ωB97M(2)//PBE0-D3(BJ) run on the gas-phase reaction GeH3(SH) → GeH3 + SH (remark: not checked against measurements) finished: DH_298 (bond dissociation enthalpy) = 327.5 kJ mol⁻¹
scalar-relativistic Hartree-Fock run on isolated V⁰–Sr⁰ atom pair, lowest-energy state found, with respect to the isolated atoms (remark: not checked against measurements) finished: pair interaction energy at an interatomic distance of 0.25 Å = 9185.8 eV, pair interaction energy at an interatomic distance of 0.3 Å = 6064.4 eV, pair interaction energy at an interatomic distance of 0.35 Å = 4152.0 eV, pair interaction energy at an interatomic distance of 0.4 Å = 2844.2 eV, pair interaction energy at an interatomic distance of 0.45 Å = 2022.0 eV, pair interaction energy at an interatomic distance of 0.5 Å = 1489.1 eV
B3LYP-D4/C-PCM with no outer waters run on dication [Au(C3H4N2)(OH)(H2O)2]²⁺ in water, square planar, singlet, ligand bound by 1 ring N, protonated at ring N; ligand, in any protonation state: pyrazole finished: highest harmonic vibrational frequency = 3734 cm-1
r²SCAN+rVV10 run on Mo (110), bare, reaction MoOCl4 → MoOCl3* + Cl* at a full inhibitor layer of acetylacetone (enol) (bound by Hacac → C5H7O2* + ½ H2; 3.3 per nm²), 1.54 nm² periodic slab model (remark: not checked against measurements; an unconfirmed saddle; the adsorbed precursor is ionized, so this holds only at about one per cell) finished: activation energy from the adsorbed state = 1.08 eV
harmonic transition-state theory on r²SCAN+rVV10//rev-vdW-DF2 run on SiI* dissociation to I* and Si* on CoSi(100) with mixed Co/Si termination (remark: the same calculation in rev-vdW-DF2 missed its lab check on barriers; the slab's lower magnetic state isn't used) finished: base-10 logarithm of the forward reaction rate constant in s⁻¹ at 200 °C = 10.2, base-10 logarithm of the forward reaction rate constant in s⁻¹ at 300 °C = 10.6, base-10 logarithm of the forward reaction rate constant in s⁻¹ at 400 °C = 10.8, log10(k_rev/s⁻¹) at 300 °C, per site at unit coverages = 11.5
PBEsol (partly with r²SCAN force constants) + T-matrix and Boltzmann transport run on wurtzite aluminium nitride (space group P6_3mc), C substituting for Al, uncharged, unpaired electrons: 1, C shifted off its ideal site, 1E20 defects per cm³ (remark: the same calculation in r2SCAN missed its lab check; leaves out scattering by the defect's spin or reorientation) finished: mean inverse phonon lifetime at 2 THz from defect-induced force-constant changes alone = 0.34 ns⁻¹, mean inverse phonon lifetime at 3 THz from defect-induced force-constant changes alone = 1.9 ns⁻¹, mean inverse phonon lifetime at 4 THz from defect-induced force-constant changes alone = 8.9 ns⁻¹, mean inverse phonon lifetime at 6 THz from defect-induced force-constant changes alone = 83 ns⁻¹, mean inverse phonon lifetime at 8 THz from defect-induced force-constant changes alone = 100 ns⁻¹, mean inverse phonon lifetime at 12 THz from defect-induced force-constant changes alone = 92 ns⁻¹
HSE06 ΔSCF on r²SCAN+rVV10 geometries run on hydroxylated m-HfO2(-111) termination (per nm²: 2.3 terminal OH, 2.3 μ-OH, 2.3 H2O) (remark: its lab check passed, but had no case like this; its calibration, in a metal, may not carry over) finished: interior Hf 4f7/2 XPS peak position (ca. 5 Å deep) on a vacuum-referenced binding-energy scale calibrated with one measured line = 20.83 eV
transition-state theory on rev-vdW-DF2//r²SCAN+rVV10 run on otherwise clean Ge(001)-2×1, reaction GeH2* → GeH* + H* (decomposition of an adsorbed fragment; the group's H moves to a surface Ge atom that is two bonds from its site) bridging the two atoms of one dimer (Ge and Ge), 2.56 nm² cell (remark: r2SCAN+rVV10 missed its lab check on barriers) finished: base-10 logarithm of the barrier-crossing rate constant in s⁻¹ at 300 °C = 7.0, base-10 logarithm of the barrier-crossing rate constant in s⁻¹ at 400 °C = 8.0, base-10 logarithm of the barrier-crossing rate constant in s⁻¹ at 500 °C = 8.6